First-principles data

[PBE] Sb2Te2Se, 2D sheet: lattice constant a = 4.228 Å, lattice parameter b = 7.334 Å, average nearest-neighbour interatomic distance = 2.971 Å, thickness d from the bottommost to the topmost atom = 7.281 Å, mean separation ⟨d⟩ between antimony and its 6 closest neighbors = 3.053 Å